First-principles data

| formula | case | theory | remark | nearest surface Al distance from adsorbate F [Å] |
|---|---|---|---|---|
| adsorbed atomic F on Al/Rh-terminated, (110)-oriented RhAl predosed with C to a coverage of 7.9 × 10¹⁴ atoms/cm² | simulation cell of 1.01 nm² in the surface plane | rev-vdW-DF2 | the surface itself rearranges; the layer rearranges into a higher form than its reference, and a lower one may exist; an adsorbed state may be short-lived; the layer has a lower arrangement that the search missed; may include a further rebuilding of the surface; the layer is metastable | 1.66 |